At the DFT-HSE06 level, In₂GaS (Cmcm) (-2% (010) biaxial strain) (remark: doubtful) shows an energy relative to the unstrained cell of 5.912 meV/atom.
According to DFT-PBEsol, Chevrel-phase Mo₃S₄ (uniaxial strain ε = -0.75% along [11̄00]) has an energy relative to the unstrained cell of 0.282 meV/atom and a uniaxial stress, positive in tension of -0.577 GPa.
At the PET-OMat-S (machine-learned potential) level, ZnSiO₃ (Ibam) (uniaxial strain ε = +2% along [001]) shows an energy relative to the unstrained cell of 3.052 meV/atom and a uniaxial stress, positive in tension of 3.434 GPa.
According to PET-OMAD-S (machine-learned potential), CaMgPd₂Si₂ (P3̄m1) (uniaxial [112̄0] strain of +1%, laterally clamped) has an energy relative to the unstrained cell of 1.124 meV/atom and a uniaxial stress, positive in tension of 2.006 GPa.
At the MACE-MPA-0 (machine-learned potential) level, Ti₆Nb₃FeRu₂ (Cmmm) (uniaxial strain ε = -4.5% along [100]) shows an energy relative to the unstrained cell of 9.127 meV/atom and a uniaxial stress, positive in tension of -3.899 GPa.
At the DFT-r2SCAN level, rock-salt ZnO (uniaxial strain ε = +0.75% along [001]) shows an energy relative to the unstrained cell of 0.234 meV/atom and a uniaxial stress, positive in tension of 1.029 GPa.
According to EAM (force field), body-centered cubic Ag (uniaxial strain ε = +2.4% along [001]) has an energy relative to the unstrained cell of -0.463 meV/atom and a uniaxial stress, positive in tension of -0.396 GPa.
At the PET-OMat-S (machine-learned potential) level, ordered TiIn₀.₈Ga₀.₂ (P4/mmm) (uniaxial [110] strain of +3%, laterally clamped) shows an energy relative to the unstrained cell of 7.143 meV/atom and a uniaxial stress, positive in tension of 3.965 GPa.
At the PET-OMat-S (machine-learned potential) level, YNi₂Zn (Pmma) (+3.6% shear, axes [100] and [001]) shows an energy relative to the unstrained cell of 1.173 meV/atom and a shear stress of 0.668 GPa.
According to DFT-r2SCAN, ordered Mg₀.₂₅Hg₀.₇₅S₀.₅Se₀.₅ (R3m) (+1% (0001) biaxial strain) has an energy relative to the unstrained cell of 1.450 meV/atom and a mean in-plane stress, positive in tension of 0.886 GPa.
At the PET-MAD-S 1.6+D3(BJ) (machine-learned potential) level, CsBrF6 (R-3m) (+3% uniaxial strain along [0001], other dimensions held) shows an energy relative to the unstrained cell of 1.136 meV/atom and a uniaxial stress, positive in tension of 0.640 GPa.
According to PET-MAD-S 1.6 (machine-learned potential), Ga₇N₂P₂As₃ (R3m) (+3.6% shear, axes [0001] and [11̄00]) has an energy relative to the unstrained cell of 3.347 meV/atom and a shear stress of 1.646 GPa.
At the CHGNet 0.3.0+D3(BJ) (machine-learned potential) level, wolframite InTaO₄ (+2% (010) biaxial strain) shows an energy relative to the unstrained cell of 6.143 meV/atom and a mean in-plane stress, positive in tension of 4.167 GPa.
At the PET-MAD-S 1.6 (machine-learned potential) level, ordered Zr₀.₅Ti₀.₅Ir₃ (Fm3̄m) (uniaxial strain ε = +0.8% along [001]) shows an energy relative to the unstrained cell of 0.812 meV/atom and a uniaxial stress, positive in tension of 2.295 GPa.
According to rVV10, C₁₂H₈O₄S₄ (C222₁) (+1.2% (001) biaxial strain) has an energy relative to the unstrained cell of 0.571 meV/atom and a mean in-plane stress, positive in tension of 0.652 GPa.
According to DFT-PBEsol, KAuPSe3 (C2/m) (+2.4% uniaxial strain along [100]) has an energy relative to the unstrained cell of 0.974 meV/atom and a uniaxial stress, positive in tension of 0.525 GPa.